Calculated properties

Within rev-vdW-DF2//r2SCAN+rVV10, PH3 on amorphous Al2O3 with fluorine at 7.2 per nm² (molecular adsorption, coverage 0.90 nm⁻²) (remark: not checked against measurements; one small patch, and a learned potential made the glass; the surface is metastable, as it has a lower form) is found to have an E_ads (negative for stable adsorption) of -0.80 eV. Within rev-vdW-DF2, the dissociation of MoO2Cl2* into MoO2Cl* and Cl* on the Si-terminated (112) surface of tetragonal MoSi2 precovered with 8.1 Cl atoms/nm² (1.24 nm² of surface per periodic cell) (remark: this method missed its lab check on clean surfaces' barriers; the surface itself rearranges; the layer rearranges into a higher form than its reference, and a lower one may exist; it may split as it lands; the layer has a lower arrangement that the search missed; may include a further rebuilding of the surface; no saddle was found on the path) is found to have an energy barrier of the proposed pathway from the adsorbed reactant of 0.46 eV. The reaction [C7H17NO2Si]H* + Hf(NMe2)4 → [C7H17NO2Si]Hf(NMe2)3* + HNMe2 (Hf(NMe2)4 = tetrakis(dimethylamido)hafnium) at a full inhibitor layer of (3-aminopropyl)triethoxysilane (bound by APTES + H* → SiC7H18NO2* + C2H6O; 1.4 per nm²) on amorphous SiO2 with 4.1 OH/nm² (lateral cell area 1.45 nm², under 10 Pa of gas) was studied in transition-state theory on r2SCAN+rVV10 (remark: not checked against measurements; a higher saddle may lie on the way; one patch of a glass that a learned potential made; the slab has a lower form; with estimated vibrations), where its base-10 logarithm of the per-site net rate in s⁻¹ at 150 °C, assuming no competing reactions equals 0.7, its base-10 logarithm of the per-site net rate in s⁻¹ at 250 °C, assuming no competing reactions equals 0.1 and its base-10 logarithm of the per-site net rate in s⁻¹ at 350 °C, assuming no competing reactions equals -0.4. SiMeCl3 adsorbed on Ir(111), with a quarter layer of O in fcc hollows (2×2) (molecular adsorption, coverage 0.98 nm⁻²) was studied in vdW-DF2 (remark: not checked against measurements; at best metastable, as a reacted form is lower in r2SCAN+rVV10), where its E_ads (negative for stable adsorption) equals -0.50 eV. An O atom (bonded to 1 In, 1 Ga and 1 Zn; 2.95 Å from the defect) at an O vacancy (charge 0; the missing O was bonded to 2 In and 2 Zn; nearest metals In at 1.4 Å, Zn at 2.2 Å, Zn at 2.6 Å, Zn at 2.6 Å and In at 2.7 Å) in amorphous indium gallium zinc oxide with an atomic ratio of In:Ga:Zn = 5:1:6 was studied in LAK on r2SCAN geometries (remark: such values missed their lab check; a learned potential made the glass), where its ¹⁷O quadrupole coupling constant (C_Q) equals 4.72 MHz. Within r²SCAN, the 84 O atoms in amorphous indium gallium zinc oxide with an atomic ratio of In:Ga:Zn = 1:3:6 (defect-free quenched configuration #2) (remark: such values missed their lab check; a learned potential made the glass) is found to have an all-site mean magnitude of C_Q (e²qQ/h) for ¹⁷O of 3.25 MHz, an average absolute ¹⁷O NQCC (C_Q) across the 31 sites bonded to 3 metal cations of 4.53 MHz and an average absolute ¹⁷O NQCC (C_Q) across the 52 sites bonded to 4 metal cations of 2.49 MHz. A full inhibitor layer of 1,2,4-triazole (bound by triazole → C2H3N3*) on Mo(110) (clean surface) (1.54 nm² supercell, coverage of 2.6 molecules/nm²) was studied in optB88-vdW//r2SCAN+rVV10 (remark: r2SCAN+rVV10 missed its lab check on layers' densities and losses), where its mean ΔE_r per molecule equals -4.56 eV and its ΔE for re-adding the most weakly bound molecule to the layer equals -4.33 eV. An In atom (neighbours O at 2.06, 2.10, 2.20, 2.20, 2.45 and 2.48 Å; nearest metal Ga at 3.01 Å; 5.13 Å from the defect) at an O vacancy (charge +1; the missing O was bonded to 1 In and 2 Ga; nearest metals Ga at 1.8 Å, In at 2.3 Å, Ga at 2.6 Å, Ga at 3.4 Å and Ga at 3.8 Å) in amorphous indium gallium zinc oxide with an atomic ratio of In:Ga:Zn = 2:3:1 was studied in r²SCAN (remark: a learned potential made the glass; this form is never the stable one in HSE06), where its integrated s spin density within the atom's PAW sphere equals 0.003 electrons, its p component of the local spin magnetization in the PAW sphere equals 0.001 electrons and its d-projected spin population within the atomic PAW sphere equals 0.001 electrons. Cu2 P2 Zr1 [#164] (r2SCAN lattice parameters and atomic positions) was studied in LAK + Boltzmann transport with a constant relaxation time (remark: the same calculation in r2SCAN missed its lab check on Hall coefficients for a constant mean free path; the mean Hall coefficient's sign depends on the scattering that is assumed), where its initial slope dρ_H/dB of the ordinary Hall resistivity for B ∥ a at 295 K (negative if electron-like) equals -4.65 ×10⁻¹⁰ m³/C, its ordinary part of the weak-field Hall coefficient at 295 K for H//c (R_H < 0 if electron-like) equals 25.3 ×10⁻¹⁰ m³/C and its ordinary ⟨R_H⟩ (295 K, B → 0, orientation average) equals 5.33 ×10⁻¹⁰ m³/C. Within PBE0-D3(BJ)//ωB97X-D3(BJ), the gas-phase abstraction Ni(acac)2 + H → Ni(CH3C(O)CHC(CH2)O)(acac) + H2 (acac: acetylacetonate) (remark: the same calculation in ωB97M-V missed its lab check on transition metals' reaction enthalpies; a ground state's spin is unsure) is found to have a Δ_rH(298 K) of -37.1 kJ/mol. Within optB88-vdW//r2SCAN+rVV10, the reaction HfCl4 → HfCl3* + Cl* at a full inhibitor layer of N,N-dimethylaniline (bound by PhNMe2 → C8H10N* + ½ H2; 2.0 per nm²) on W(110) (clean surface) (cell footprint 1.48 nm²) (remark: not checked against measurements) is found to have a ΔE_TS (vs. separated reactants) of -0.79 eV, a barrier height measured from the adsorbed state of 0.20 eV, a transition-state energy difference between the inhibited and uninhibited surfaces (inhibited − uninhibited, each at its best site) of 1.66 eV and a reaction energy to the adsorbed products, relative to the separated reactants of -0.82 eV. A Zn atom (bonded to 4 O at 1.93 to 1.96 Å) in melt-quenched amorphous InGaZnO4 (quench rate 3 K/ps) (defect-free quenched configuration #1) was studied in r²SCAN (remark: such values missed their lab check; a learned potential made the glass; the sign means little, as η is near 1), where its nuclear quadrupole coupling constant C_Q of ⁶⁷Zn equals -14.1 MHz and its η (EFG) equals 0.91. the oxidation of the Ge–H bond in the SiGe cluster model Ge(SiH3)2F–H by HO2⁻ in water (explicit solvation by 3 extra waters, 1 molar etchant, oxidation in more than one elementary step) was studied in r2SCAN-D4/SMD//B3LYP-D4 (remark: this method missed its lab check), where its Gibbs energy change ΔG for forming the prereaction complex from the separated reactants at 25 °C equals 11.7 kJ/mol, its G(adduct intermediate) − G(separated reactants) at 25 °C equals -17.9 kJ/mol, its Gibbs energy of the second transition state relative to the separated reactants (Ge-O forms, H-O forms, Ge-H breaks, O-O breaks and H transfer, 25 °C) equals 53.7 kJ/mol and its G_rel of the product complex (25 °C, reference: infinitely separated reactants) equals -382.3 kJ/mol. A surface Hf atom (bonded to 5 O; 0.8 Å below the surface's top heavy atom) of bare, unpassivated amorphous HfO2 was studied in PBEsol ΔSCF on r2SCAN+rVV10 geometries (remark: its lab check passed, but had no case like this; one small patch, and a learned potential made the glass; its calibration, in a metal, may not carry over; less sure for a transition metal in a compound), where its Hf 4f7/2 core ionization energy (vacuum-level reference, calibrated using one measured peak) equals 21.03 eV. an O vacancy near the interface of Al2O3 on Al0.25Ga0.75N(0001) (2.7 Å into the amorphous Al2O3 from interface 1, the Ga face, (0001), of Al0.25Ga0.75N against Al2O3, total charge +1, reaction: H in the O vacancy → the vacancy + H on a nearby anion) was studied in r2SCAN + harmonic transition-state theory (remark: one path at one site in one model; only H's modes are counted, with one too many at the saddle; no tunnelling; not checked against measurements), where its k_H/k_D for the forward reaction at 125 °C equals 1.3, its k_H/k_D for the forward reaction at 400 °C equals 1.1, its deuterium kinetic isotope effect (k_H/k_D) for the backward reaction at 125 °C equals 2.4 and its deuterium kinetic isotope effect (k_H/k_D) for the backward reaction at 400 °C equals 1.6. The band of the Si-H stretch of SiH bonded to Ge and two Si (one mode per cell) at the reacting site after the step SiH4(g) → SiH3* + H* (at the two atoms of one dimer (bare Si and bare Ge)) on Si(001)-(2×1) surface terminated with hydrogen except at the reaction site (cell covering 2.4 square nanometres) was studied in GGA-PBEsol (remark: not checked against measurements; the product may have lower forms), where its IR intensity per cell with the field normal to the surface equals 11 km/mol.